| Crystal | Space group | System | Method | Result | expt. |
|---|---|---|---|---|---|
| La2W3O12 | C2/c | - | DFT-r2SCAN | shear modulus G 30 GPa; Young's modulus E 78 GPa | - |
| Ni2GeO4 | Fd-3m, no. 227 | (100) surface | r2SCAN+U | ionisation energy 6.97 eV | - |
| α-GeTe | - | - | DFT-r2SCAN | incompressibility 32 GPa | bulk modulus = 49.9 GPa |
| Sr3Hg2H4 | I4/mmm, no. 139 | - | DFT-r2SCAN | polarization-dependent reflectance difference (555 nm) 27 points | - |
| Ca8Pd7Ag | Pm-3m, no. 221 | (211) surface | DFT-PBEsol | workfunction 2.87 eV | - |
| Ta2BS2 | P-3m1, no. 164 | - | optB86b-vdW | cell volume per atom 16.5 Å³ per atom | - |
| CoAlO2 | R-3m, no. 166 | double counting: following, bands: r2scan, kelvin: 600 | r2SCAN+DMFT at 600 K, paramagnetic, with an assumed rate for phonons | ρ(T = 600 K) calculated within DMFT 231 μΩ·cm; DMFT Seebeck coefficient at 600 K -1 μV K⁻¹ | - |
| In3S4 | P3m1 | - | DFT-PBEsol | magnetization M 0.00 μB per atom | - |
| LiSrAlSb2 | P3m1, no. 156 | (11-22) surface | DFT-r2SCAN | surface energy per unit area 0.56 J m-2 | - |
| Fe7Ga3As | P63/mmc | - | DFT-r2SCAN | largest site-resolved magnetic moment 2.81 μ_B; spontaneous magnetization 1.47 T; Fermi-level spin polarization magnitude 26 %; energy gain of the FM state over the most stable alternative spin configuration 19 meV per magnetic atom | - |
| In3GaO6 | R-3 | (21-31) surface | DFT-r2SCAN | surface energy per unit area 1.26 J m-2 | - |
| Mg2NiZnGe2 | P-4m2, no. 115 | (100) surface, spin polarisation off | DFT-PBEsol | surface energy per unit area 1.04 J m-2 | - |